crystal  symmetry  theory  result
tetragonal Cs₂HgPdI₆  I4/mmm, No. 139  r2SCAN+rVV10  mass density 5.44 g/cm^3; E_compound − E_competing phases 1 meV per atom; energy of cohesion 2.47 eV/atom
orthorhombic Cs₂Na₃(CN₂)₂(N₃)  Fmmm, No. 69  DFT (r2SCAN)  mass density 2.92 g/cm^3; E_compound − E_competing phases 70 meV per atom; energy of cohesion 4.21 eV/atom
Sr3Cu2Zn2Sb4  P-3m1  DFT (r2SCAN)  ΔH_f -0.7 eV/atom
tetragonal Ti₂TcH₂  I4/mmm, No. 139  DFT (r2SCAN)  V/N 10 Å³/atom
LiCuS  Cmcm  r2SCAN+D4  net magnetization 0.0 μB/atom
trigonal HfNb₃GaC₃  P3m1, No. 156  DFT (r2SCAN)  net magnetization 0.0 μB/atom
Li2GaGe  Fm-3m  DFT (PBE)  smallest unscreened plasma frequency for any polarisation direction 7.92 eV; largest principal value of the plasma frequency tensor 7.92 eV; rms group velocity of electrons at the Fermi energy 11.71 10⁵ m/s; ρλ product 9.5 10⁻¹⁶ Ω m²; ρ × λ (best axis) 9.5 10⁻¹⁶ Ω m²; resistivity scaling figure of merit ρ_0 × λ (worst axis) 9.5 10⁻¹⁶ Ω m²
tetragonal Zr₂SnSb₃  P-4m2, No. 115  PBEsol, quasi-harmonic to first order  mean linear CTE (300–1000 K, PBEsol) 11.4 ppm/K; orientationally averaged linear TEC α at T = 300 K (GGA-PBEsol) 10.9 ppm/K; mode-averaged Grüneisen parameter at 300 K calculated with the PBEsol functional 1.79
hexagonal TaP  P-6m2, No. 187  phonons alone in PBEsol, at 300 K, with spin-orbit coupling  ρ_ph(300 K) with SOC 26.86 μΩ-cm; conduction-electron mean free path at 300 K with spin-orbit effects included 27.6 nm
Li5AgAs2  I-42d  hybrid DFT (HSE06)  ΔH_f -0.7 eV/atom
Mg2CoMoO6  R3  r2SCAN+U  V/N 11 Å³/atom
L12 Fe₃Ga  -  DFT (r2SCAN)  rms group velocity of electrons at the Fermi energy 4.09 10⁵ m/s; ω_p↑² − ω_p↓² (↑ majority spin, ↓ minority spin) 1.8 eV²